Calculated properties

## AuCu3-type LaTl<sub>3</sub>
GGA-PBEsol results
enthalpy of formation: -0.37 eV per atom
measured: formation enthalpy -181 kJ/mol, or -0.468 eV/atom (AuCu3 type, 298 K, calorimetry)

## orthorhombic NaSrNi<sub>2</sub>F<sub>7</sub> (sodium strontium nickel fluoride) (Imma)
PBE+U results
enthalpy of formation: -2.99 eV per atom

## Cd₄SSeTe₂ (Pm)
GGA-PBEsol results
enthalpy of formation: -0.45 eV per atom

## rhombohedral In<sub>2</sub>GaAlO<sub>6</sub> (indium gallium aluminum oxide) (R3)
SevenNet-0+D3(BJ) (machine-learned potential) results
enthalpy of formation: -2.06 eV per atom

## rhombohedral Hf<sub>3</sub>V<sub>2</sub>CN<sub>4</sub> (R3m)
GGA-PBE results
enthalpy of formation: -1.25 eV per atom

## trigonal SbBN<sub>2</sub> (P-3m1)
rev-vdW-DF2 results
enthalpy of formation: 0.39 eV per atom

## tetragonal Cu-Ga-Sn compound Cu<sub>3</sub>Ga<sub>3</sub>Sn<sub>2</sub> (P4mm)
RPBE results
remark: doubtful: it includes the strain energy of another functional's geometry
enthalpy of formation: 0.13 eV per atom

## tetragonal YGaO<sub>3</sub> (yttrium gallium oxide) (I4/mcm)
GGA-PBE results
enthalpy of formation: -2.59 eV per atom

## orthorhombic Fe-Co-Pt-Ni compound FeCoPtNi (Pmmm)
r²SCAN results
remark: doubtful: it includes the strain energy of another functional's geometry
enthalpy of formation: -0.22 eV per atom

## orthorhombic Lu-Ho-Ni-In compound Lu<sub>3</sub>Ho<sub>2</sub>Ni<sub>2</sub>In<sub>4</sub> (Pbam)
GGA-PBE results
enthalpy of formation: -0.53 eV per atom

## In5PAs4 (R3m)
GGA-PBEsol results
enthalpy of formation: -0.19 eV per atom

## InGaAl₂O₆ (R3)
PBE+D3(BJ) results
enthalpy of formation: -2.35 eV per atom